Simulation summary

[PBEsol] Sr2HfZrO6 (P4/mmm): ρ = 6.447 g/cc, average nearest-neighbor distance = 2.222 Å, unit-cell edge length a = 4.114 Å, c lattice constant = 8.231 Å, mean distance between the strontium site and the 12 closest atoms = 2.910 Å